Calculations on NiGeO3 [#14] with r2SCAN+U yield a magnetization M of 0.00 μ_B/atom.